| Crystal | Symmetry | System | Method | Remark | Result |
|---|---|---|---|---|---|
| VTe₂ (vanadium(IV) telluride) | P3̄m1, no. 164 | - | LDA | doubtful: the cell is unstable against strain in DFT | elastic constant C44 21.57 GPa; Poisson's ratio (Hill average) 0.231 |
| Ba₂CrNbO₆ | Fm3̄m, no. 225 | +0.8% uniaxial strain parallel to [111] | PET-OMat-S (machine-learned potential) | not the ground state | energy relative to the unstrained cell 0.653 meV/atom; uniaxial stress, positive in tension 1.905 GPa |